First-principles data

When F substituting for O in cerussite (lead(II) carbonate) (site 8d at 0.09 0.04 0.82) is calculated with DD-RSH-CAM, the transition level ε(+/-) measured from the VBM is 4.22 eV and the transition level ε(+/-) measured down from the CBM is 1.69 eV.
When the monoclinic CaLa₂TiO₆ (101̄) surface in P2₁/c, monoclinic (top layer O, then O and O) is calculated with DFT-r2SCAN, the surface energy γ is 1.10 J m-2.
When Sr vacancy in matlockite-type SrClF in P4/nmm is calculated with r2SCAN with HSE06 band edges, the zero-phonon line energy E_ZPL for capture of an electron by the defect with charge 0 is 5.50 eV, the Franck-Condon shift dFC for capture of an electron by a center of charge 0 is 3.04 eV, the mean phonon energy ħω for electron capture at q = 0 is 51 meV, the classical CC-diagram barrier to nonradiative electron trapping by a defect of charge 0 is 0.50 eV, the luminescence band maximum for radiative capture of an electron by the defect with charge 0 is 2.46 eV and the luminescence band width at 300 K for capture of an electron by the defect with charge 0 is 1.07 eV.
We ran DFT-r2SCAN on the monoclinic Be₂Sn₂As₃P (001) surface in C2, monoclinic (top layer half a layer of As, then Sn) and found that its displacement of surface arsenic atoms away from the middle of the slab is -0.30 Å.
When the monoclinic CsGaTe₂ (110) surface in C2/c, monoclinic (top layer 2 Te, then Ga) is calculated with r2SCAN+rVV10, the E − E_VBM of occupied surface states is 0.19 eV, the E_CBM − ESS (lowest unoccupied surface state) is 0.18 eV and the mean in-plane tensile surface stress is 0.0 N/m.
When the rhombohedral lithium hexafluoroniobate (011̄2) surface in R3̄, rhombohedral (top layer F, then 2 F, from the bulk band edges) is calculated with DFT-r2SCAN, the conduction band minimum below the vacuum level is 4.74 eV.
When Mn migration by the interstitial mechanism in InGaAs2 in P-4m2 (ordered zinc-blende, charge +2, unpaired electrons: 5) is calculated with DFT-HSE06, the energy barrier for migration within the (0 0 1) plane is 0.79 eV.
When electron self-trapping in tetragonal MgCd₃Te₄ in I4̄2m, tetragonal is calculated with r2SCAN+rVV10 (remark: no self-trapped carrier was found), the self-trapping energy is 0.00 eV.
When the (10-11) surface of TaNbGaC in P63mc (ending in Ga over Nb and C) is calculated with DFT-r2SCAN, the work function Φ is 4.16 eV.
When interstitial O in anatase TiO2 in I41/amd is calculated with DFT-HSE06 (remark: further charges may be stable), the transition level ε(3+/2+) measured from the VBM is 1.05 eV, the transition level ε(3+/2+) measured down from the CBM is 2.62 eV, the transition level ε(2+/0) measured from the VBM is 1.31 eV, the transition level ε(2+/0) measured down from the CBM is 2.35 eV, the transition level ε(0/2-) measured from the VBM is 2.93 eV and the transition level ε(0/2-) measured down from the CBM is 0.74 eV.
When a complex of Ga substituting for Si and O substituting for C in 4H-carborundum in P6₃mc, hexagonal is calculated with DFT-r2SCAN, the transition level ε(+/0) measured from the VBM is 2.32 eV and the transition level ε(0/-) measured from the VBM is 2.51 eV.
When a Ga antisite on the Nd site in orthorhombic BaNdGaO₄ in P2₁2₁2₁, orthorhombic (in the growth that favours it most) is calculated with r2SCAN with HSE06 band edges, the ΔHf (EF = E_VBM + Eg/2) is 2.64 eV.
We ran r2SCAN with HSE06 band edges on Zn on Se's site in wurtzite ZnSe in P63mc and found that its unpaired electron count at charge +2 is 0.00, its unpaired electron count at charge +1 is 1, its unpaired electron count at charge 0 is 0.00 and its unpaired electron count at charge -1 is 1.
When the monoclinic Ni₇Si₈ (001) surface in P2/m, monoclinic (top layer Si, then Ni) is calculated with DFT-r2SCAN, the work function Φ is 4.57 eV.
We ran DFT-r2SCAN on the cubic Zn₄P₆N₁₂Se (110) surface in I4̄3m, cubic (top layer half a layer of P, then 2 N, from the bulk band edges) and found that its ionization energy is 7.29 eV.
When an oxygen divacancy in hexagonal lanthanum(III) oxide is calculated with DFT-r2SCAN (remark: v_O–v_O(+4) may not be converged), the transition level ε(4+/3+) measured from the VBM is 2.35 eV.